{"formula": "ordered PbSe0.5Te0.5", "sg": "R-3m, #166", "case": "thallium substituting for lead (Tl_Pb), substitution level 1/14", "xc": "DFT (PBEsol)", "remark": "doubtful", "substitution energy E_sub [eV]": 0.73}
{"formula": "Ge", "sg": "P-3m1, #164", "case": "substitutional indium dopant (In_Ge), substitution level 1/36", "xc": "PET-OMAD-S (machine-learned potential)", "substitution energy E_sub [eV]": 0.55}
{"formula": "B2 CoAl", "case": "tin substituting for aluminum (Sn_Al), substitution level 1/16", "xc": "MACE-MPA-0 (machine-learned potential)", "substitution energy E_sub [eV]": 1.83}
{"formula": "W4MoN5", "sg": "P-6m2", "case": "O substituting for N (site 1 of 3), 1 in 20", "xc": "optB88-vdW", "remark": "doubtful: it includes the strain energy of another functional's geometry", "substitution energy E_sub [eV]": -0.07}
{"formula": "RuIr3O8", "sg": "Cmmm", "case": "Ta substituting for Ir (site 1 of 2), 1 in 6", "xc": "DFT (PBE)", "substitution energy E_sub [eV]": -5.91}
{"formula": "ordered W0.25Mo0.75Se2", "sg": "Pmm2, #25", "case": "bismuth substituting for molybdenum (Bi_Mo) (site 2 of 3), substitution level 1/6", "xc": "DFT (PBE)", "remark": "doubtful: it includes the strain energy of another functional's geometry", "substitution energy E_sub [eV]": 5.05}
{"formula": "D022 ZrAl3", "sg": "I4/mmm", "case": "Cd substituting for Al (site 2 of 2), 1 in 27", "xc": "DFT (PBE)", "substitution energy E_sub [eV]": 1.02}
{"formula": "HfNbCN", "sg": "R3m, #160", "case": "zirconium substituting for hafnium (Zr_Hf), substitution level 1/7", "xc": "DFT-LDA", "substitution energy E_sub [eV]": 0.17}